DFT results

With r²SCAN, we obtain for the asymmetric Σ3 [11̄0] tilt grain boundary with (331̄)/(1 1 13) boundary planes in fcc Rh a nearest-neighbour Rh–Rh spacing (minimum) of 2.54 Å.